crystal; space group; case; method; remark; result
ZnAl; P4/mmm, No. 123; copper on the zinc site, substituted fraction x = 1/16; HSE06; -; electronic DOS in a window of about ±0.4 eV centered on the Fermi energy 0.270 states/eV per atom
MoRu₅Co; P3m1, No. 156; tungsten on the molybdenum site (next to 3 Co, 6 Mo and 3 Ru), W doping level: 25%; GGA-PBEsol; -; "electronic DOS in a window of about ±0.4 eV centered on the Fermi energy 0.966 states/eV per atom; near-E_F spin polarization -2.02 %; total magnetic moment per cell 2.743 μB; maximum spin magnetic moment on a single atom 1.190 μB"
Cd2Hg2ZnSe5; I-4m2; (100) surface, 6.4 Å film; HSE06; -; calculated band-gap energy 1.60 eV
Mg₃Y₃PdAuCu; P3, No. 143; -; SG4; -; electronic DOS in a window of about ±0.4 eV centered on the Fermi energy 0.768 states/eV per atom
Ru₂Ni₃Cu₂; R3̄m, No. 166; -; r²SCAN; -; "electronic DOS in a window of about ±0.4 eV centered on the Fermi energy 1.020 states/eV per atom; near-E_F spin polarization -40.54 %; maximum spin magnetic moment on a single atom 0.826 μB"
Sc₄InC₂S; P6̄m2, No. 187; -; PET-OMat-S (machine-learned potential); -; bulk modulus B 88 GPa
Mo₃VS₄Se₄; Imm2, No. 44; tungsten on the molybdenum site (next to 4 S and 2 Se), substituted fraction x = 1/6; PBEsol+DMFT; -; "largest persistent d-electron local moment in the paramagnet 0.283 μB; largest instantaneous d-shell moment m_inst 1.820 μB"
Sr₂PdGe₂; C2/m, No. 12; -; HSE06; -; electronic DOS in a window of about ±0.4 eV centered on the Fermi energy 0.426 states/eV per atom
Si₂CN₄; Pc, No. 7; vanadium on the silicon site, substituted fraction x = 1/8; r²SCAN; -; total magnetic moment per cell 1 μB
AcCuF6; R-3m; (11-20) surface, 7.1 Å film; GGA-PBEsol; -; VBM depth below vacuum 8.71 eV
HfZr₃Co₄; Pmmm, No. 47; neutral hafnium vacancy, pure-element reservoirs, 32-atom supercell; r²SCAN; -; formation enthalpy 1.14 eV
CdGa2SiO6; P-3m1; -; r²SCAN; -; "lattice parameter a 2.993 Å; c-axis length 14.73 Å"
Ni2Ge; P63/mmc; Al substituting for Ni (14-fold site), 8.33% Al; WC; -; electronic DOS in a window of about ±0.4 eV centered on the Fermi energy 0.489 states/eV per atom
MnFe₂Co (112̄0); P6̄m2, No. 187; slab thickness = 7.3 Å; vdW-DF-C09; doubtful; net magnetic moment μ 0.98 μB per atom
Sc₄SeS₃; Cmmm, No. 65; neutral sulfur-on-selenium antisite, simulation box of 32 atoms; r2SCAN+SOC; -; electronic DOS in a window of about ±0.4 eV centered on the Fermi energy 0.494 states/eV per atom
IrCo₂Al₃; P4/mmm, No. 123; manganese on the iridium site, substituted fraction x = 1/4; LDA; -; "electronic DOS in a window of about ±0.4 eV centered on the Fermi energy 0.492 states/eV per atom; near-E_F spin polarization -20.20 %; total magnetic moment per cell 1.065 μB; maximum spin magnetic moment on a single atom 1.352 μB"
La₅Ir₂O₁₂; C2/m, No. 12; ruthenium on the iridium site, substituted fraction x = 1/4; HSE12s; -; "electronic DOS in a window of about ±0.4 eV centered on the Fermi energy 0.001 states/eV per atom; total magnetic moment per cell 1 μB; maximum spin magnetic moment on a single atom 1.330 μB"
CaMgAgGa; F4̄3m, No. 216; cadmium on the silver site, substituted fraction x = 1/8; r²SCAN; -; substitution energy -0.14 eV
Hf₂Ta₄C₅; C2/m, No. 12; nitrogen on the carbon site (next to 6 Hf), substituted fraction x = 1/15; r²SCAN; -; "lattice parameter a 5.983 Å; b-axis lattice constant 3.453 Å; c-axis length 14.22 Å; average bond length at the dopant site (6 nearest neighbors) 2.349 Å; change in cell volume per atom -0.507 %"
Zr3Fe2Cu; P4/mmm; (110) surface, 4.4 Å film; HSE06; -; calculated band-gap energy 0.00 eV
chalcopyrite MgGeP₂; -; fluorine on the phosphorus site, substituted fraction x = 1/20; HSE06; -; "c-axis length 10.35 Å; average bond length at the dopant site (4 nearest neighbors) 2.439 Å; change in cell volume per atom -1.887 %"
AuPd₂InSn₂ (101̄0); P3̄m1, No. 164; slab thickness = 11.9 Å; PET-OMat-S (machine-learned potential); -; surface energy γ 0.59 J m-2
ScZrIn; P63/mmc; -; r2SCAN+D3(BJ)-ATM; -; formation enthalpy -0.41 eV/atom
Sc₂C; P3̄m1, No. 164; niobium on the scandium site, substituted fraction x = 1/18; r²SCAN; -; "lattice parameter a 3.310 Å; c-axis length 5.605 Å; average bond length at the dopant site (3 nearest neighbors) 2.111 Å; change in cell volume per atom -1.723 %"
CoPd2Al3; P4/mmm; Fe substituting for Co, 1 in 4; r²SCAN; doubtful; "lattice parameter a 2.927 Å; c-axis length 9.342 Å; average bond length at the dopant site (8 nearest neighbors) 2.490 Å; change in cell volume per atom 0.294 %"
Ta₄Ga₂N; Pbam, No. 55; -; GGA-PBEsol; -; "electronic DOS in a window of about ±0.4 eV centered on the Fermi energy 0.396 states/eV per atom; shear modulus (VRH average) 110.7 GPa; VRH-averaged elastic modulus E 282.8 GPa; ν_VRH 0.278; isotropic aggregate V_P 5.128 km/s; polycrystalline transverse sound velocity 2.845 km/s"
ScAs₃S₆; P2₁/m, No. 11; silicon on the arsenic site (site 3 of 3), substituted fraction x = 1/12; r2SCAN+D3(BJ); -; "total magnetic moment per cell 1 μB; maximum spin magnetic moment on a single atom 0.203 μB"
Hf₄Zn₂In₅; P2/m, No. 10; -; SOGGA11; -; formation enthalpy -0.20 eV/atom
Ca2MgNi2; Immm; (100) surface, 10.3 Å film; r2SCAN+rVV10; -; workfunction 3.11 eV
Ga2SeS; -; neutral S-on-Ga antisite (next to 1 Ga, 2 S and 1 Se) in a sheet, 32-atom cell; r²SCAN; -; "total magnetic moment per cell 1 μB; maximum spin magnetic moment on a single atom 0.426 μB"
HfTiNiSi₂; Pmc2₁, No. 26; -; r²SCAN; -; "ρ 7.742 g/cm3; ⟨d_NN⟩ 2.432 Å; lattice parameter a 3.972 Å; b-axis lattice constant 6.067 Å; c-axis length 6.075 Å; average nearest-neighbor distance around Ti (CN = 15) 2.909 Å"
Ca₃CuIn₃Si₂; P31m, No. 157; -; GGA-PBEsol; -; electronic DOS in a window of about ±0.4 eV centered on the Fermi energy 0.277 states/eV per atom